First-principles data

LDA gives the (100) surface of TiNiSi2 in Pmn21 (7.6 Å film) (remark: doubtful: it includes the strain energy of another functional's geometry) a surface energy of 1.80 J/m².
PBEsol predicts that Ag at the Sr position in SrH2 in Fm-3m (1 out of 16) has a mean distance from the doped site to its 8 nearest neighbours of 2.672 Å and a change in volume per atom of -0.689 %.